{"formula": "rhombohedral NbNaO3", "sg": "#161", "case": "+1.5% uniaxial strain along [0001], other dimensions held", "xc": "vdW-DF2", "calculated band gap Eg [eV]": 2.78, "lab value": "unstrained NbNaO3 (Pbcm): band gap = 3.48 eV"}
{"formula": "Mo2ZrO8", "sg": "#164", "case": "+0.75% biaxial strain in the (0001) plane", "xc": "PBE+D3(BJ)", "remark": "without LO-TO splitting", "highest phonon wavenumber at q = 0 (without LO–TO splitting) [cm-1]": 980}
{"formula": "Ta2Mn2O7", "sg": "#227", "case": "+0.8% biaxial strain in the (001) plane", "xc": "PBE", "remark": "not the ground state", "calculated band gap Eg [eV]": 1.40}
{"formula": "AlYN2", "sg": "#115", "xc": "mBJ", "orientationally averaged effective hole mass (harmonic average) [m_e]": 1.270}